Simulation summary

HSE06 run on Co2 Hf1 Ni1 Si5 in P3m1, #156, Sn_Si (site 5 of 5), sublattice concentration 1/20 finished: ΔE_sub = 1.04 eV
TM run on cubic AlSb, Bi substituting for Al, 1 in 27 (remark: doubtful: it includes the strain energy of another functional's geometry) finished: ΔE_sub = 1.36 eV
rMS-RPBEl run on potassium sodium niobate in Pm, #6, Li_K, sublattice concentration 1/4 (remark: doubtful: it includes the strain energy of another functional's geometry) finished: ΔE_sub = -0.13 eV
PET-MAD-S 1.6 (machine-learned potential) run on Ir5Sn7 in I4mm, Al substituting for Sn (site 2 of 3), 1 in 21 finished: ΔE_sub = -0.62 eV
PBEsol run on ZrNi4P2 in P42/mnm, W substituting for Zr, 1 in 4 finished: ΔE_sub = 3.29 eV
r2SCAN+rVV10 run on zinc-blende CdSe in F-43m, Ti substituting for Cd, 1 in 16 finished: ΔE_sub = -0.19 eV
PBEsol run on In3 O2 Sr7 in P2/m, #10, Zn_In (next to 2 In and 10 Sr), sublattice concentration 1/6 finished: ΔE_sub = 1.08 eV
r2SCAN run on Al6 Pt1 Rh5 in C2/m, #12, Ga_Al (next to 6 Al, 1 Pt and 7 Rh), sublattice concentration 1/18 finished: ΔE_sub = 0.88 eV
SG4 run on In3 Se4 in R-3m, #166, P_Se (3-fold site), sublattice concentration 1/16 (remark: doubtful: it includes the strain energy of another functional's geometry) finished: ΔE_sub = 1.40 eV
AM05 run on Nb2Pd in P4/nmm, Ag substituting for Pd, 1 in 8 (remark: doubtful: it includes the strain energy of another functional's geometry) finished: ΔE_sub = 1.00 eV
r2SCAN run on zircon-type bismuth vanadate, Cd_Bi, sublattice concentration 1/6 finished: ΔE_sub = 2.21 eV
PBEsol run on SrGe2 in Pnma, La substituting for Sr (9-fold site), 1 in 8 (remark: doubtful) finished: ΔE_sub = -0.21 eV
PBEsol run on beta-Sr2SiO4 in P21/c, Be substituting for Si, 1 in 4 finished: ΔE_sub = 5.96 eV
PET-OMat-S (machine-learned potential) run on Sr1 Y3 Zn4 in P4/mmm, #123, Zr_Sr, sublattice concentration 1/4 finished: ΔE_sub = -0.10 eV
r2SCAN run on V3Ga2N in P4132, O substituting for N, 1 in 4 finished: ΔE_sub = -1.06 eV
r2SCAN run on Ga2 In1 P2 Sb1 in Imm2, #44, Se_P (next to 4 Ga), sublattice concentration 1/10 finished: ΔE_sub = 0.37 eV
SevenNet-0 (machine-learned potential) run on Ag2 Ga1 Sn1 Sr1 in I4mm, #107, In_Ag, sublattice concentration 1/10 finished: ΔE_sub = 0.01 eV
PBEsol run on Al1 Hf2 Zr1 in P4/mmm, #123, Pb_Al, sublattice concentration 1/8 finished: ΔE_sub = 0.66 eV
PBEsol run on Au3 O6 Sc1 in P-1, #2, Pt_Au (site 1 of 3), sublattice concentration 1/9 finished: ΔE_sub = -0.44 eV
SG4 run on theta-alumina in C2/m, #12, Sc_Al (6-fold site), sublattice concentration 1/24 finished: ΔE_sub = -0.81 eV
LDA run on beta-diniobium carbide, Pb_Nb, sublattice concentration 1/18 (remark: doubtful: it includes the strain energy of another functional's geometry) finished: ΔE_sub = 4.30 eV
HSE06 run on In2 Pt3 in P6_3/mmc, #194, Ag_Pt, sublattice concentration 1/24 finished: ΔE_sub = 1.02 eV
HSE06 run on SrCaSi4 in I-4m2, Zr substituting for Ca, 1 in 5 finished: ΔE_sub = 0.47 eV
r2SCAN+D3(BJ)-ATM run on MgVO3 in Cmcm, Sb substituting for V, 1 in 6 finished: ΔE_sub = 5.61 eV